Calculations on ZrTi3Ni12 in P4/mmm with r2SCAN yield a zirconium electric field gradient (V_zz) of -0.34 ×10²¹ V/m², a Zr quadrupolar asymmetry parameter η_Q of 0.00, a Zr NQCC (absolute value) of 1.44 MHz and a highest zero-field quadrupole resonance frequency of the Zr nuclei of 0.432 MHz. With r2SCAN, we obtain for RbLi4Ag3Cl12 in Im-3 an Ag–Cl nearest-neighbor distance of 2.42 Å, a Li–Cl nearest-neighbor distance of 2.57 Å and a Rb–Cl nearest-neighbor distance of 3.45 Å.